| Compound | Space group | Method | Remark | Formation energy from the elements [eV per atom] |
|---|---|---|---|---|
| Ti2RuCu intermetallic | P4mm, no. 99 | DFT-PBEsol | - | -0.20 |
| GeMoRuSi3 | P4mm, no. 99 | DFT-PBE | doubtful: it includes the strain energy of another functional's geometry | -0.25 |
| strontium manganese oxide SrMn2O4 | Pnma, no. 62 | PBE+U | - | -2.33 |
| lithium copper indium selenide LiCuIn2Se4 | I-4, no. 82 | DFT-r2SCAN | - | -0.80 |
| Cd3Be3SSe5 | P3m1 | PET-OMAD-S (machine-learned potential) | - | -0.61 |
| ordered In0.8Ga0.2Sb | Imm2, no. 44 | DFT-r2SCAN | - | -0.23 |
| GePbSi6 | P3m1, no. 156 | DFT-r2SCAN | doubtful: it includes the strain energy of another functional's geometry | 0.19 |
| Pt2LaZn intermetallic | P4/mmm, no. 123 | PET-OMAD-S (machine-learned potential) | - | -0.73 |